Calculated properties

## elementary step Ta(CH3)(NH)Cl2* → Ta(CH3)NCl2* + H* on the N-terminated (10-11) surface of ε-phase TaN
rev-vdW-DF2 results
remark: this method missed its lab check; the barrier may be far too high, as the path may not begin at the reactant's lowest pose
activation barrier from the adsorbed reactant: 1.00 eV

## first transition state of the Si-N bond-breaking wet-etch reaction between aqueous HF and Si(NHSiH3)2F-NHSiH3 (SiN_x cluster model), 3 further explicit waters, etchant at 1 mol/L, associative path; at this point: Si-F forms and 2 H transfers
ωB97M-V/SMD//B3LYP-D4 results
Si-N Wiberg bond order (bond to the leaving group): 0.78
intrinsic atomic orbital charge on the central Si: 1.84 e
intrinsic atomic orbital charge on the leaving N: -1.20 e
Si-F Wiberg bond order (forming bond): 0.10

## amorphous indium gallium zinc oxide with an atomic ratio of In:Ga:Zn = 2:1:1, Zn atom (bonded to 4 O; 3.88 Å from the defect) at an O vacancy (charge +2; the missing O was bonded to 1 In, 2 Ga and 1 Zn; nearest metals Ga at 2.1 Å, Ga at 2.2 Å, In at 2.7 Å, Ga at 3.0 Å and Zn at 3.1 Å)
LAK on r²SCAN geometries results
remark: such values missed their lab check; a learned potential made the glass; includes a lasting rearrangement of the glass
quadrupole coupling C_Q of ⁶⁷Zn: 20.1 MHz

## H loss from adsorbed Mo(NH2)Br3 to give Mo(NH)Br3* and H* on β-Mo2N(001) with Mo/N termination
harmonic transition-state theory on r²SCAN+rVV10//rev-vdW-DF2 results
remark: the same calculation in rev-vdW-DF2 missed its lab check on barriers; the program warned about an electronic state
log10 of the backward rate constant in s⁻¹ (300 °C, per site at unit coverages): 1.6